Computed values

At the r2SCAN+rVV10 level, Cs2SnBrF5 [I4mm] shows a total magnetic moment per atom of 0.00 Bohr magnetons per atom.

At the r2SCAN level, ReMnRh3 [I4mm] shows a mass density of 13.16 g/cm^3, an energy relative to competing phases of 68 meV atom⁻¹, an energy of cohesion of 5.64 eV/atom and an electronic density of states at the Fermi level N(EF) of 0.87 per eV per atom.

At the r2SCAN level, VAs2 [C2/m] shows a ΔHf of -0.43 eV/atom.

According to r2SCAN, BaIr2B2H [I4mm] has a mass density of 10.26 g/cm^3, an energy relative to competing phases of -30 meV atom⁻¹, an energy of cohesion of 5.77 eV/atom and an electronic density of states at the Fermi level N(EF) of 0.37 per eV per atom.

At the r2SCAN+rVV10 level, AgAlO2 [Pna21] shows a conduction-band density of states effective mass of 0.39 m_0, a smallest principal value of the conduction-band effective mass tensor of 0.34 m_0, a heaviest principal electron mass of 0.47 m_0, a vertical energy gap from the conduction band edge to the next band up of 3.58 eV, a hole DOS mass of 5.13 m_0 and a smallest principal effective mass of holes of 1.91 m_0.

At the r2SCAN level, CaIn(221) surface [Pm-3m] (remark: perhaps lowered by a distortion) shows a γ_surf of 0.76 J/m².

According to r2SCAN, CdTe:As ([As] = 10^16.8 cm⁻³, growth temperature 1000 °C, anion share 0.2) has a log10 of the free hole concentration p in cm⁻³ of 17.68, an acceptor ionization energy of 0.0518 eV, a log10 of the solubility limit in cm⁻³ of 20.09 and a dopant supersaturation of -1.33 eV.

According to band alignment in G0W0 (on r2SCAN's bands), Cu4TiS4(100) surface [P-43m] has an E_vac − E_VBM at the G0W0 level of 5.42 eV and an E_vac − E_CBM (G_0W_0) of 3.42 eV.

At the r2SCAN level, LuYO2S [P3m1] shows a total magnetic moment per atom of 0.00 Bohr magnetons per atom.

According to r2SCAN, Na4B2O5 [C2/c] has a ΔHf of -2.20 eV/atom.

According to r2SCAN+rVV10, SrC6 [P63/mmc] has a mass density of 3.35 g/cm^3, an energy of cohesion of 6.98 eV/atom and an electronic density of states at the Fermi level N(EF) of 0.22 per eV per atom.

According to r2SCAN, AlMo6S8(010) surface [P1] has a γ_surf of 0.67 J/m².

According to r2SCAN+rVV10, CsTaN2(101) surface [I-42d] (remark: may be polar) has a γ_surf of 1.51 J/m².

According to r2SCAN, ZrGa2 [I41/amd] has a total magnetic moment per atom of 0.00 Bohr magnetons per atom.

As measured, NiAl (Pm-3m) has a density of 5.86 g/cm³. According to r2SCAN, β-NiAl has a mass density of 6.06 g/cm^3, an energy relative to competing phases of -57 meV atom⁻¹, an energy of cohesion of 4.80 eV/atom and an electronic density of states at the Fermi level N(EF) of 0.39 per eV per atom.

At the PET-OMat, on slabs that it relaxed and DFT didn't level, Cd2SiO4 [Fddd] (face: (0 1 0)) shows a mean surface energy γ of the equilibrium morphology, with slab geometries optimised by an ML potential alone of 0.63 J/m², an area fraction of the dominant facet family in the Wulff shape (slabs relaxed by MLIP only) of 73 %, an equilibrium morphology flatness (slabs optimized with a machine-learning force field alone) of 1.25, an elongation ratio of the Wulff construction (ML-potential-relaxed slabs, no DFT relaxation) of 1.11, a Wulff shape sphericity from slabs relaxed only with a machine-learned potential of 0.89 and a fraction of the equilibrium crystal shape covered by {010} facets, from slabs relaxed only with a machine-learned potential of 13 %.